According to HSEsol, a monoclinic La6PSb5(010) slab in C2/m (thickness t = 13.5 Å) has a work function of 3.81 eV.
According to r2SCAN, S on the O site (next to 1 Bi and 2 Ga) in orthorhombic GaBiO4 in Cmmm (1/16 substitution) (remark: doubtful: two programs disagree under PBEsol) has an energy of substitution of 3.15 eV.
According to HSE06, a neutral W vacancy defect in hexagonal HfWRuC in P-6m2 (32-atom supercell, referenced to the pure elements) (remark: doubtful: it includes the strain energy of another functional's geometry) has an energy of formation of 3.97 eV.
According to SCAN, neutral O in an interstitial position in trigonal NaTlSbCl6 in P312 (27-atom supercell, referenced to the pure elements) (remark: doubtful: it includes the strain energy of another functional's geometry) has an energy of formation of -0.11 eV.
At the rigid-ion Morse (force field) level, monoclinic Sc4GeO8 in C2/m shows an average volume per atom of 13.0 Å³/atom.
According to HSE06, the (10-11) surface of Pt4Ag in R-3m (4.8 Å film) has a work function of 5.67 eV.
At the HSE06 level, MgCd5S2Te4 in P1 shows a theoretical largest eigenvalue gap in the neighborhood of the Fermi level of 1.258 eV and a theoretical HOMO-LUMO energy gap ΔEHL of 1.258 eV.
At the r2SCAN level, a tetragonal Zr3Mn2Au(110) slab in P4/mmm (thickness t = 4.5 Å) shows a work function of 3.36 eV.